We ran PBEsol on HSE06 geometries on Os on In's site in bixbyite In2O3 in Ia-3 (charge +3, spin 1, on the In site with 6 O at a mean 2.19 Å, about C2 symmetry) and found that its N↑ − N↓ summed over all In atoms is 0.08 electrons, its N↑ − N↓ summed over all O atoms is 0.79 electrons and its N↑ − N↓ summed over all Os atoms is 1.13 electrons.